Calculated properties

Within r2SCAN meta-GGA, In2Al8P5Sb5 (space group Cm) (+4.5% uniaxial strain along [010]) is found to have a harmonic average of the effective mass of holes over crystal directions of 0.365 m_e, a strain energy of 14.77 meV per atom and a uniaxial normal stress (compression negative) of 4.022 GPa.